Computed values

[DFT-r2SCAN] CaCu2GaAl in P4/nmm: interband ε2 (3 eV) = 3.9, interband ε2 (5 eV) = 6.2